Simulation summary

Formula & Space group & System & Theory & Substitution energy [eV] \\
\hline
Ba3Cu4P4 & P-3m1 & As substituting for P (3-fold site), 1 in 12 & r2SCAN+SOC & 0.01 \\